Calculated properties

excess Si atom in non-crystalline Zr41Si11N48, largest interstitial voids as initial sites, relaxed, arithmetic mean over sites / PBEsol on r²SCAN geometries (remark: the same calculation in r2SCAN missed its lab check; a learned potential made the glass; the glass settled further at some sites; a lower path may be missing; single hops understate the barrier to diffusion) / lowest hopping barrier (single jump) 0.78 eV / E_sol at the TS of the minimum-barrier hop (vs. bulk Si) 0.85 eV
excess Bi atom in non-crystalline TiSi, largest interstitial voids as initial sites, relaxed, arithmetic mean over sites / r²SCAN (remark: this method missed its lab check; a learned potential made the glass; single hops understate the barrier to diffusion) / lowest hopping barrier (single jump) 1.94 eV / E_sol at the TS of the minimum-barrier hop (vs. bulk Bi) 3.68 eV
an extra V atom in amorphous Ta4N, relaxed from the largest voids, mean over sites / RPBE on r²SCAN geometries (remark: the same calculation in r2SCAN missed its lab check; a learned potential made the glass; some hops end in hardly any well; single hops understate the barrier to diffusion) / lowest hopping barrier (single jump) 1.90 eV / E_sol at the TS of the minimum-barrier hop (vs. bulk V) 1.86 eV
excess Zn atom in non-crystalline Ta75Si25, largest interstitial voids as initial sites, relaxed, arithmetic mean over sites / r²SCAN (remark: this method missed its lab check; a learned potential made the glass; some hops don't start from their lowest state; single hops understate the barrier to diffusion) / lowest hopping barrier (single jump) 0.73 eV / E_sol at the TS of the minimum-barrier hop (vs. bulk Zn) 1.94 eV
excess Re atom in non-crystalline W36Si14N50, largest interstitial voids as initial sites, relaxed, arithmetic mean over sites / RPBE on r²SCAN geometries (remark: the same calculation in r2SCAN missed its lab check; a learned potential made the glass; the glass settled further at some sites; single hops understate the barrier to diffusion) / lowest hopping barrier (single jump) 1.36 eV / E_sol at the TS of the minimum-barrier hop (vs. bulk Re) 2.84 eV
excess V atom in non-crystalline Ta50N32O18, largest interstitial voids as initial sites, relaxed, arithmetic mean over sites / RPBE on r²SCAN geometries (remark: the same calculation in r2SCAN missed its lab check; a learned potential made the glass; other atoms move most in some hops; some hops don't start from their lowest state; single hops understate the barrier to diffusion) / lowest hopping barrier (single jump) 0.93 eV
an extra Be atom in amorphous Ni50Ta50, relaxed from the largest voids, mean over sites / RPBE on r²SCAN geometries (remark: the same calculation in r2SCAN missed its lab check; a learned potential made the glass; single hops understate the barrier to diffusion) / lowest hopping barrier (single jump) 1.16 eV
an extra La atom in amorphous Ni50Zr50, relaxed from the largest voids, mean over sites / RPBE on r²SCAN geometries (remark: the same calculation in r2SCAN missed its lab check; a learned potential made the glass; some hops end in hardly any well; other atoms move most in some hops; single hops understate the barrier to diffusion) / lowest hopping barrier (single jump) 1.36 eV
an extra V atom in amorphous Ru70Ta30, relaxed from the largest voids, mean over sites / RPBE on r²SCAN geometries (remark: the same calculation in r2SCAN missed its lab check; a learned potential made the glass; some hops end in hardly any well; single hops understate the barrier to diffusion) / lowest hopping barrier (single jump) 1.49 eV
excess La atom in non-crystalline Ta50C25N25, largest interstitial voids as initial sites, relaxed, arithmetic mean over sites / RPBE on r²SCAN geometries (remark: the same calculation in r2SCAN missed its lab check; a learned potential made the glass; other atoms move most in some hops; single hops understate the barrier to diffusion) / lowest hopping barrier (single jump) 2.45 eV / E_sol at the TS of the minimum-barrier hop (vs. bulk La) 3.49 eV
excess P atom in non-crystalline Zr41Si11N48, largest interstitial voids as initial sites, relaxed, arithmetic mean over sites / PBEsol on r²SCAN geometries (remark: the same calculation in r2SCAN missed its lab check; a learned potential made the glass; single hops understate the barrier to diffusion) / lowest hopping barrier (single jump) 0.90 eV / E_sol at the TS of the minimum-barrier hop (vs. bulk P) 0.47 eV
excess Ti atom in non-crystalline TiB2, largest interstitial voids as initial sites, relaxed, arithmetic mean over sites / PBEsol on r²SCAN geometries (remark: the same calculation in r2SCAN missed its lab check; a learned potential made the glass; the glass settled further at some sites; single hops understate the barrier to diffusion) / lowest hopping barrier (single jump) 2.92 eV / E_sol at the TS of the minimum-barrier hop (vs. bulk Ti) 1.14 eV